Simulation summary

1. Ni(CH3N(CH2)CH2CH2N(CH3)CH3) adsorbate on NiSi(111) with mixed Ni/Si termination: rev-vdW-DF2 (remark: this method missed its lab check) formation energy ΔE_f with respect to solid nickel and gaseous CH4, NH3 and H2 3.35 eV